Calculated properties

Calculations on a Ga atom (bonded to 4 O; 3.96 Å from the defect) at interstitial H (charge +1; as a hydroxyl; nearest metals Ga at 2.4 Å, Ga at 2.4 Å, Ga at 2.9 Å, Ga at 3.1 Å and Ga at 3.7 Å) in non-crystalline Ga-Zn oxide of metal composition Ga:Zn = 1:1 with HSE06 on r2SCAN geometries (remark: such values missed their lab check; a learned potential made the glass) yield a quadrupole coupling C_Q of ⁷¹Ga of 14.0 MHz.
Calculations on gaseous GeMe3 (name: trimethylgermanium) with ωB97M-V without VV10//ωB97X-D3(BJ) yield a dipole moment of 0.50 D.
With unimolecular rate theory on ωB97M-V//PBE0-D3(BJ), we obtain for gaseous TiF4 (partial pressure 10 Pa in 100 Pa of N<sub>2</sub>) (remark: this method missed its lab check on main-group rates) a log10 of an upper bound on the total one-step unimolecular decomposition rate in s⁻¹ (100 °C) of -58.0, a log10 of an upper bound on the total one-step unimolecular decomposition rate in s⁻¹ (200 °C) of -42.3, a log10 of an upper bound on the total one-step unimolecular decomposition rate in s⁻¹ (300 °C) of -32.2 and a log10 of an upper bound on the total one-step unimolecular decomposition rate in s⁻¹ (400 °C) of -25.2.
With LC-ωPBE-D3(BJ)/SMD//B3LYP-D4, we obtain for Si-Ge bond oxidation by HO<sub>2</sub>⁻(aq) (Si(OSiH<sub>3</sub>)(GeH<sub>3</sub>)<sub>2</sub>-GeH<sub>3</sub> cluster, model for SiGe under native oxide) (1 M etchant, +3 explicit H2O, multi-step oxidation) (remark: this method missed its lab check; rough, as its top isn't a saddle; ωB97M-V's barriers for Ge and SiGe are far above those from measured etch rates) a Gibbs energy barrier at 25 °C (largest rise from the reactants or any minimum reached first) of 42.1 kJ/mol and a log10 of the Eyring rate per bond in s⁻¹ (25 °C, 1 mol/L of etchant) of 5.4.
With HSE06-D3(BJ)//r2SCAN+rVV10 with a CCSD(T) cluster correction, we obtain for the etch step (*Si)3Si• + HBr(g) → (*Si)3SiBr + H(g) (the dangling bond taking Br from HBr) on Si(111) with every top Si atom bearing a single F (1.15 nm² surface cell) (remark: this method missed its lab check on barriers; semilocal DFT tends to lower or remove radicals' barriers) an activation barrier (from the adsorbed state) of 0.77 eV, a transition-state energy (relative to the separated reactants) of 0.51 eV, a reverse barrier (from the adsorbed products) of 0.24 eV and an overall barrier (largest rise from any state to a later one, desorption included) of 0.77 eV.
Calculations on a surface Ir atom (bonded to 9 Ir, and to C of the adsorbate; 1.1 Å below the adsorbate-free surface's top heavy atom) beside reacted CF2 (split into CF (on Ir and O) and F (on Ir)) on Ir(111), with a quarter layer of O in fcc hollows (2×2) (coverage 0.98 per nm²) with PBEsol ΔSCF on r2SCAN+rVV10 geometries (remark: its lab check passed, but had no case like this; other products may be lower) yield a core-level Ir 4f7/2 binding energy (from the Fermi level, calibrated to one measured line) of 60.75 eV and a core-level Ir 4f7/2 binding-energy shift (relative to the substrate's own line) of -0.06 eV.
With DFT (PBEsol), we obtain for the Ti<sub>B</sub> defect in c-boron phosphide (q = +1, with off-site relaxation of the titanium atom) (remark: from a small supercell, whose images affect the defect strongly) an on-site force constant of Ti (softest direction) of 6.9 eV/Å², an on-site force constant of Ti (intermediate direction) of 24.5 eV/Å² and an on-site force constant of Ti (stiffest direction) of 24.5 eV/Å².
With PBE0-D3(BJ)//ωB97X-D3(BJ), we obtain for the gas-phase ion-pair formation e⁻ + TiCpF → TiCp⁺ + F⁻ + e⁻ (remark: not checked against measurements) a thermochemical threshold energy at 0 K of 8.88 eV.
With r2SCAN meta-GGA, we obtain for an O atom (bonded to 1 In, 1 Ga and 1 Zn; to 2 In, 1 Ga and 1 Zn without the defect; 2.39 Å from the defect) at an O vacancy (charge +2; the missing O was bonded to 1 In, 1 Ga and 2 Zn; nearest metals Zn at 2.0 Å, Ga at 2.1 Å, Zn at 2.1 Å, In at 2.9 Å and Zn at 3.1 Å) in low-density a-InGaZnO<sub>4</sub> model with ρ = 4.75 g·cm⁻³ (remark: not checked against measurements; a learned potential made the glass; without the cell's charged background, about 0.2 eV higher per unit of positive charge; with the core hole its sign may differ) an initial-state O 1s binding-energy shift (relative to its element's mean in the defect-free film) of -0.43 eV and an initial-state O 1s binding-energy shift (relative to the same atom without the defect) of -0.18 eV.
Calculations on the reaction Hf* + 4 F* + 3 Zn(C2H5)2(g) → Hf vacancy + HfF(C2H5)3(g) + 3 ZnF(C2H5)(g) at a top Hf atom (originally bonded to 6 F) on HfF<sub>4</sub> in the amorphous phase (1.39 nm² surface cell) with HSE06-D3(BJ)//r2SCAN+rVV10 (remark: r2SCAN+rVV10 missed its lab check on which materials etch; one site of one small amorphous model) yield an overall reaction energy per atom removed of 6.21 eV.
With ωB97M-V without VV10//ωB97X-D3(BJ), we obtain for gaseous Rh(cod) (name: (1,5-cyclooctadiene)rhodium) (remark: not checked against measurements) a mean static electronic polarizability of 18.3 Å³.
With TASK on r2SCAN geometries, we obtain for ZnO (P63mc) with Sc on 6.25% of the Zn sites (2.6×10²¹ cm⁻³) (periodic array of neutral dopants, at the undoped r2SCAN lattice, no spin-orbit coupling) (remark: not checked against measurements) a Fermi level above the conduction band edge (undoped host with as many electrons in rigid bands) of 1.711 eV and a density of states at the Fermi level (undoped host with as many electrons in rigid bands) of 3.2e+21 per eV per cm³.
Calculations on the aqueous oxidation of the Ge-Si bond of GeH2(SiH3)-SiH3 (a cluster model of SiGe) by peracetic acid with HF (3 more explicit waters, c(etchant) = 1 mol/L, etchant preassembled, oxidation in one step) with r2SCAN-D4/SMD//B3LYP-D4 (remark: this method missed its lab check) yield a Gibbs energy of the reactant complex relative to the separated reactants (25 °C) of 23.2 kJ/mol, a Gibbs energy of the transition state relative to the separated reactants (Ge-O forms, Si-O forms, Ge-Si breaks, O-O breaks and 2 H transfers, 25 °C) of 71.1 kJ/mol and a Gibbs energy of the product complex relative to the separated reactants (25 °C) of -389.1 kJ/mol.
Calculations on MoO(HCl)NCl<sub>3</sub>_ads → MoONCl<sub>3</sub>_ads + HCl_ads on Mo<sub>2</sub>N(001) (β phase, Mo/N surface termination) with rev-vdW-DF2 (remark: this method puts whole depositions too far uphill) yield a reaction energy (each species adsorbed separately) of -0.14 eV.
Calculations on an O atom (bonded to 4 In; 3.01 Å from the defect) at interstitial H (charge -1; as H on metal; nearest metals In at 1.9 Å, In at 2.2 Å, In at 2.6 Å, In at 3.2 Å and In at 3.3 Å) in non-crystalline In–Ga–Zn oxide with [In]:[Ga]:[Zn] = 10:1:1 with r2SCAN meta-GGA (remark: such values missed their lab check; a learned potential made the glass; usually not the lowest form at this charge; the sign means little, as η is near 1) yield a quadrupole coupling C_Q of ¹⁷O of 2.33 MHz and a field-gradient asymmetry η of 0.91.
With r2SCAN+rVV10, we obtain for HfO<sub>2</sub> in the antipolar orthorhombic phase, space group Pbca (No. 61) (film constrained in plane to the (001) net of the polar phase, biaxially strained by 0%, in its own energetically favored orientation) (remark: not checked against measurements) an energy relative to the polar Pca21 film of -18.6 meV per formula unit.